First-principles data

Compound & Symmetry & Case & expt. & Theory & Remark & Result \\
\hline
ordered W$_{0.75}$Mo$_{0.25}$O$_{3}$ & No. 25 & - & - & r2SCAN meta-GGA & - & formation energy -2.2 eV/atom \\
AsSbSeTe$_{2}$ & - & two-dimensional (2D) nanosheet, strained +6% along both in-plane axes & - & DFT (PBE) & without LO-TO splitting & highest zone-center phonon 173 cm-1 \\
W2SeTe3 & P3m1 & - & - & r2SCAN meta-GGA & doubtful: it includes the strain energy of another functional's geometry & formation energy -0.2 eV/atom \\
AgGaMnO$_{4}$ & No. 63 & - & - & r2SCAN meta-GGA & - & magnetic moment 0.4 μB/atom \\
Ti$_{3}$Mn$_{3}$InBi & No. 38 & - & - & DFT (PBEsol) & doubtful & formation energy 0.1 eV/atom \\
ordered Sc$_{0.5}$In$_{0.5}$N & No. 33 & - & - & DFT (PBE) & - & electron effective mass 0.51 m_e \\
RbLiSO4 & P63 & - & - & MACE-MPA-0 (machine-learned potential) & - & bulk modulus 35 GPa \\
zirconium silicate (ZrSiO$_{4}$) & No. 115 & - & ZrSiO4 (zircon, I41/amd): formation enthalpy = -2034.2 kJ/mol (298.15 K) & LAK & doubtful: it includes the strain energy of another functional's geometry & formation energy -2.8 eV/atom \\
Mn$_{2}$IrCu & No. 47 & -2.4% uniaxial deformation along [100] & - & DFT (PBE) & - & density of states within about 0.4 eV of the Fermi level 0.729 states/eV per atom; largest spin moment on one atom 2.918 μB; energy relative to the unstrained cell 6.580 meV/atom; uniaxial stress, positive in tension -6.548 GPa \\
Pb$_{3}$SnTi$_{2}$O$_{9}$ & No. 65 & - & - & AM05 & doubtful & electron effective mass 1.19 m_e \\
AuSi$_{2}$N$_{3}$ & No. 36 & (100) biaxial strain, ε = +1.2% & - & DFT-LDA & - & calculated band gap 1.8 eV \\
RbAgVO$_{3}$ & No. 63 & - & - & PBE+U & - & calculated gap between filled and empty bands at the mesh's k-points, which can be wider than the band gap (0 if under 0.1 eV) 1.58 eV \\